Calculations on chalcopyrite GaCuTe2 (space group I-42d, no. 122) with WC yield an average volume per atom of 27.6 Å³/atom.

Calculations on orthorhombic CoPd5Ge3 (space group Amm2, no. 38) with r²SCAN+rVV10 yield a DOS within ~0.2 eV of E_F of 0.466 states/eV per atom.